Relaxed structures from a DFT study of Al(CH3)3 adsorbed on Al/Cu-terminated θ-CuAl2(101)

They can include metastable forms and reference structures, such as a clean host or a free molecule. Learned potentials proposed many of the starting structures, and made any amorphous part.

A slab (Al49C3Cu24H9), relaxed in rev-vdW-DF2 with the first 30 atoms held:
85
Lattice="12.0884 0 0 -3.0221 11.6434 0 0 0 22.5" pbc="T T F"
Al 3.979 2.763 6
Al 10.023 2.763 6
Al 0.957 6.644 6
Al 7.001 6.644 6
Al -2.065 10.525 6
Al 3.979 10.525 6
Cu 0 1.254 6.348
Cu 6.044 1.254 6.348
Cu 3.022 5.135 6.348
Cu 9.066 5.135 6.348
Cu 0 9.016 6.348
Cu 6.044 9.016 6.348
Al 0.957 3.626 6.696
Al 7.001 3.626 6.696
Al 3.979 7.507 6.696
Al 10.023 7.507 6.696
Al 0.957 11.388 6.696
Al 7.001 11.388 6.696
Al 2.065 1.235 7.896
Al 8.11 1.235 7.896
Al -0.957 5.116 7.896
Al 5.088 5.116 7.896
Al 2.065 8.997 7.896
Al 8.11 8.997 7.896
Cu 3.022 3.607 8.244
Cu 9.066 3.607 8.244
Cu 0 7.488 8.244
Cu 6.044 7.488 8.244
Cu 3.022 11.369 8.244
Cu 9.066 11.369 8.244
Al 5.073 2.086 8.586
Al 11.116 2.079 8.59
Al 2.039 5.953 8.573
Al 8.101 5.968 8.583
Al -0.946 9.846 8.635
Al 5.07 9.849 8.589
Al 3.98 7.444 9.727
Al 0.965 3.565 9.761
Al 7.02 3.56 9.761
Al 10.035 7.444 9.759
Al 7.015 11.326 9.758
Al 0.998 11.352 9.783
Cu 2.997 2.046 10.126
Cu 9.055 2.037 10.149
Cu -0.019 5.921 10.147
Cu 6.046 5.918 10.133
Cu 3.002 9.82 10.164
Cu 9.061 9.804 10.152
Al 0.956 0.498 10.493
Al 7.008 0.495 10.514
Al 3.993 4.36 10.491
Al 10.032 4.366 10.511
Al 7.024 8.248 10.506
Al 0.958 8.259 10.521
Al 5.031 2.012 11.618
Al 2.022 5.856 11.605
Al 5.054 9.749 11.62
Al 11.086 1.989 11.662
Al 8.072 5.876 11.655
Al -0.98 9.772 11.679
Cu 3.037 0.421 11.983
Cu 9.082 0.415 12.039
Cu 0.026 4.298 12.037
Cu 6.069 4.307 12.03
Cu 3.057 8.163 11.977
Cu 9.098 8.189 12.038
Al 1.665 2.498 12.345
Al 7.7 2.507 12.346
Al -1.363 6.386 12.345
Al 4.686 6.386 12.289
Al 7.715 10.277 12.347
Al 1.749 10.3 12.449
H 5.734 0.156 14.14
Al 2.846 8.58 14.395
C 2.166 10.875 14.406
H 0.308 8.039 14.669
H 1.173 11.151 14.793
H 5.271 9.389 14.936
H 1.308 6.691 15.241
C 1.234 7.791 15.214
H 2.741 10.499 15.276
H 5.04 7.699 15.416
C 4.551 8.687 15.389
H 1.113 8.139 16.255
H 4.389 9.002 16.434

A slab (Al49C3Cu24H9), relaxed in rev-vdW-DF2 with the first 30 atoms held:
85
Lattice="12.0884 0 0 -3.0221 11.6434 0 0 0 22.5" pbc="T T F"
Al 3.979 2.763 6
Al 10.023 2.763 6
Al 0.957 6.644 6
Al 7.001 6.644 6
Al -2.065 10.525 6
Al 3.979 10.525 6
Cu 0 1.254 6.348
Cu 6.044 1.254 6.348
Cu 3.022 5.135 6.348
Cu 9.066 5.135 6.348
Cu 0 9.016 6.348
Cu 6.044 9.016 6.348
Al 0.957 3.626 6.696
Al 7.001 3.626 6.696
Al 3.979 7.507 6.696
Al 10.023 7.507 6.696
Al 0.957 11.388 6.696
Al 7.001 11.388 6.696
Al 2.065 1.235 7.896
Al 8.11 1.235 7.896
Al -0.957 5.116 7.896
Al 5.088 5.116 7.896
Al 2.065 8.997 7.896
Al 8.11 8.997 7.896
Cu 3.022 3.607 8.244
Cu 9.066 3.607 8.244
Cu 0 7.488 8.244
Cu 6.044 7.488 8.244
Cu 3.022 11.369 8.244
Cu 9.066 11.369 8.244
Al 5.098 2.083 8.635
Al 11.114 2.087 8.588
Al 2.05 5.96 8.59
Al 8.096 5.967 8.587
Al -0.965 9.849 8.583
Al 5.061 9.834 8.573
Al 7.002 11.326 9.727
Al 0.97 3.564 9.758
Al 7.042 3.59 9.783
Al 3.987 7.446 9.761
Al 10.042 7.441 9.762
Al 0.968 11.325 9.759
Cu -0.011 5.919 10.149
Cu 6.019 5.927 10.126
Cu 3.003 9.802 10.147
Cu 9.068 9.799 10.133
Cu 3.017 2.042 10.152
Cu 9.046 2.058 10.164
Al 0.98 0.486 10.506
Al 7.003 0.496 10.521
Al 3.979 4.379 10.493
Al 10.03 4.377 10.514
Al 0.966 8.247 10.511
Al 7.015 8.241 10.491
Al 11.099 1.987 11.618
Al 8.053 5.892 11.619
Al 5.044 9.737 11.605
Al 5.064 2.01 11.678
Al 2.02 5.87 11.662
Al -0.994 9.757 11.655
Cu 3.054 0.426 12.038
Cu 9.103 0.401 11.977
Cu 0.016 4.297 12.039
Cu 6.059 4.301 11.983
Cu 3.049 8.179 12.037
Cu 9.091 8.188 12.03
Al 1.671 2.514 12.346
Al -1.367 6.387 12.347
Al 4.688 6.379 12.345
Al 1.659 10.266 12.345
Al 7.708 10.266 12.29
Al 7.79 2.535 12.451
H 8.745 4.032 14.155
Al 8.904 0.823 14.396
C 8.194 3.108 14.413
H 6.378 0.241 14.688
H 7.196 3.386 14.783
H 11.31 1.69 14.92
C 7.311 0.006 15.227
H 4.381 10.551 15.25
H 8.752 2.731 15.294
C 10.615 0.965 15.374
H 8.109 11.634 15.39
H 7.191 0.351 16.268
H 10.456 1.268 16.424

A slab (Al49C3Cu24H9), relaxed in rev-vdW-DF2 with the first 30 atoms held:
85
Lattice="12.0884 0 0 -3.0221 11.6434 0 0 0 22.5" pbc="T T F"
Al 3.979 2.763 6
Al 10.023 2.763 6
Al 0.957 6.644 6
Al 7.001 6.644 6
Al -2.065 10.525 6
Al 3.979 10.525 6
Cu 0 1.254 6.348
Cu 6.044 1.254 6.348
Cu 3.022 5.135 6.348
Cu 9.066 5.135 6.348
Cu 0 9.016 6.348
Cu 6.044 9.016 6.348
Al 0.957 3.626 6.696
Al 7.001 3.626 6.696
Al 3.979 7.507 6.696
Al 10.023 7.507 6.696
Al 0.957 11.388 6.696
Al 7.001 11.388 6.696
Al 2.065 1.235 7.896
Al 8.11 1.235 7.896
Al -0.957 5.116 7.896
Al 5.088 5.116 7.896
Al 2.065 8.997 7.896
Al 8.11 8.997 7.896
Cu 3.022 3.607 8.244
Cu 9.066 3.607 8.244
Cu 0 7.488 8.244
Cu 6.044 7.488 8.244
Cu 3.022 11.369 8.244
Cu 9.066 11.369 8.244
Al 5.078 2.087 8.583
Al 11.106 2.072 8.573
Al 2.048 5.968 8.589
Al 8.12 5.964 8.634
Al -0.971 9.848 8.586
Al 5.072 9.842 8.59
Al 0.958 3.563 9.727
Al 7.013 3.563 9.759
Al 3.992 7.445 9.757
Al 10.064 7.471 9.783
Al 0.976 11.323 9.762
Al 7.01 11.326 9.761
Cu 3.023 2.037 10.134
Cu 9.047 2.039 10.147
Cu 3.011 9.8 10.149
Cu 9.041 9.808 10.126
Cu -0.021 5.94 10.163
Cu 6.038 5.922 10.151
Al 0.972 0.477 10.491
Al 7.01 0.485 10.511
Al 4 4.368 10.507
Al 10.026 4.375 10.521
Al 0.964 8.258 10.514
Al 7 8.26 10.492
Al 11.088 1.974 11.603
Al 2.032 5.87 11.619
Al -1.013 9.772 11.619
Al 5.049 1.994 11.656
Al 8.083 5.889 11.677
Al 5.042 9.751 11.662
Cu 3.047 0.425 12.03
Cu 9.092 0.416 12.036
Cu 0.04 4.284 11.976
Cu 6.075 4.307 12.038
Cu 3.038 8.178 12.038
Cu 9.081 8.182 11.981
Al 1.661 2.501 12.291
Al 7.704 2.505 12.345
Al 4.693 6.397 12.345
Al 1.655 10.267 12.347
Al 7.709 10.259 12.345
Al -1.291 6.403 12.457
H -0.391 7.909 14.2
Al -0.097 4.737 14.394
C -0.928 6.971 14.432
H 9.52 3.985 14.735
H 10.142 7.222 14.765
H 2.234 5.807 14.888
H 10.644 2.729 15.286
C 10.475 3.819 15.26
H 2.234 4.082 15.294
C 1.625 5 15.328
H -0.404 6.602 15.336
H 10.349 4.159 16.301
H 1.464 5.249 16.392

A slab (Al49C3Cu24H9), relaxed in rev-vdW-DF2 with the first 30 atoms held:
85
Lattice="12.0884 0 0 -3.0221 11.6434 0 0 0 22.5" pbc="T T F"
Al 3.979 2.763 6
Al 10.023 2.763 6
Al 0.957 6.644 6
Al 7.001 6.644 6
Al -2.065 10.525 6
Al 3.979 10.525 6
Cu 0 1.254 6.348
Cu 6.044 1.254 6.348
Cu 3.022 5.135 6.348
Cu 9.066 5.135 6.348
Cu 0 9.016 6.348
Cu 6.044 9.016 6.348
Al 0.957 3.626 6.696
Al 7.001 3.626 6.696
Al 3.979 7.507 6.696
Al 10.023 7.507 6.696
Al 0.957 11.388 6.696
Al 7.001 11.388 6.696
Al 2.065 1.235 7.896
Al 8.11 1.235 7.896
Al -0.957 5.116 7.896
Al 5.088 5.116 7.896
Al 2.065 8.997 7.896
Al 8.11 8.997 7.896
Cu 3.022 3.607 8.244
Cu 9.066 3.607 8.244
Cu 0 7.488 8.244
Cu 6.044 7.488 8.244
Cu 3.022 11.369 8.244
Cu 9.066 11.369 8.244
Al 5.069 2.085 8.593
Al 11.12 2.091 8.58
Al 2.046 5.957 8.595
Al 8.089 5.96 8.581
Al -1.006 9.836 8.589
Al 5.08 9.839 8.601
Al 7.017 3.576 9.748
Al 10.043 7.433 9.723
Al 0.955 11.317 9.746
Al 7.007 11.362 9.738
Al 0.976 3.561 9.76
Al 3.991 7.437 9.766
Cu 3.007 2.03 10.142
Cu 9.043 2.053 10.121
Cu -0.016 5.908 10.148
Cu 6.026 5.917 10.145
Cu 2.997 9.797 10.14
Cu 9.016 9.818 10.206
Al 0.96 0.481 10.513
Al 7.003 0.498 10.471
Al 3.979 4.365 10.503
Al 10.04 4.353 10.504
Al 0.986 8.22 10.503
Al 7.019 8.24 10.513
Al 11.079 1.97 11.63
Al 8.068 5.831 11.63
Al -0.964 9.744 11.569
Al 5.027 9.768 11.614
Al 5.02 1.981 11.661
Al 2.015 5.86 11.66
Cu 3.045 0.407 12.03
Cu 9.063 0.458 11.992
Cu 0.032 4.269 12.033
Cu 6.049 4.297 12.03
Cu 9.142 8.1 11.971
Cu 3.05 8.18 12.035
Al 1.657 2.478 12.345
Al 7.664 2.493 12.312
Al 4.667 6.371 12.349
Al 1.664 10.264 12.342
Al -1.344 6.319 12.367
Al 7.662 10.331 12.354
C 8.28 9.761 14.171
H 8.799 8.789 14.254
Al 8.934 0.927 14.377
H 8.979 10.528 14.545
H 10.652 2.866 14.785
H 7.406 9.714 14.841
H 4.036 10.792 14.79
C 10.296 1.983 15.338
C 4.695 11.416 15.414
H 11.181 1.357 15.551
H 7.074 0.396 16.06
H 5.263 10.745 16.082
H 9.901 2.323 16.31

A slab (Al49C3Cu24H9), relaxed in rev-vdW-DF2 with the first 30 atoms held:
85
Lattice="12.0884 0 0 -3.0221 11.6434 0 0 0 22.5" pbc="T T F"
Al 3.979 2.763 6
Al 10.023 2.763 6
Al 0.957 6.644 6
Al 7.001 6.644 6
Al -2.065 10.525 6
Al 3.979 10.525 6
Cu 0 1.254 6.348
Cu 6.044 1.254 6.348
Cu 3.022 5.135 6.348
Cu 9.066 5.135 6.348
Cu 0 9.016 6.348
Cu 6.044 9.016 6.348
Al 0.957 3.626 6.696
Al 7.001 3.626 6.696
Al 3.979 7.507 6.696
Al 10.023 7.507 6.696
Al 0.957 11.388 6.696
Al 7.001 11.388 6.696
Al 2.065 1.235 7.896
Al 8.11 1.235 7.896
Al -0.957 5.116 7.896
Al 5.088 5.116 7.896
Al 2.065 8.997 7.896
Al 8.11 8.997 7.896
Cu 3.022 3.607 8.244
Cu 9.066 3.607 8.244
Cu 0 7.488 8.244
Cu 6.044 7.488 8.244
Cu 3.022 11.369 8.244
Cu 9.066 11.369 8.244
Al 5.07 2.078 8.584
Al 11.116 2.084 8.585
Al 2.028 5.954 8.57
Al 8.086 5.97 8.592
Al -0.981 9.846 8.591
Al 5.066 9.843 8.591
Al 7.005 3.571 9.736
Al 3.96 7.45 9.704
Al 7.007 11.331 9.727
Al 0.964 3.564 9.756
Al 10.019 7.452 9.751
Al 0.978 11.32 9.751
Cu 3.007 2.029 10.145
Cu 9.051 2.046 10.131
Cu -0.039 5.919 10.144
Cu 6.027 5.948 10.149
Cu 9.026 9.793 10.139
Cu 3.052 9.801 10.199
Al 7.044 0.442 10.544
Al 0.966 0.485 10.498
Al 3.996 4.335 10.488
Al 10.02 4.374 10.505
Al 0.958 8.239 10.495
Al 6.84 8.353 10.598
Al 5.061 1.969 11.63
Al 11.104 2.002 11.636
Al 2.001 5.833 11.601
Al 8.058 5.885 11.628
Al -1.029 9.747 11.647
Cu 3.035 0.421 12.03
Cu 9.126 0.463 12.003
Cu 0.006 4.304 12.034
Cu 6.061 4.291 12.003
Cu 3.019 8.132 12.019
Cu 9.047 8.188 12.019
Al 4.67 6.368 12.229
Al 4.921 9.837 12.176
Al 1.668 2.522 12.344
Al 7.726 2.542 12.318
Al -1.383 6.403 12.347
Al 1.609 10.247 12.303
Al 7.759 10.353 12.309
H 4.227 11.184 13.999
H 6.725 7.523 14.404
Al 4.159 8.185 14.386
C 4.66 10.257 14.417
H 5.682 10.478 14.752
C 5.847 7.36 15.049
H 5.765 6.28 15.242
H 1.68 8.543 15.177
H 2.146 6.836 15.283
H 4.039 10.115 15.331
C 2.51 7.866 15.431
H 6.064 7.85 16.018
H 2.727 7.986 16.507
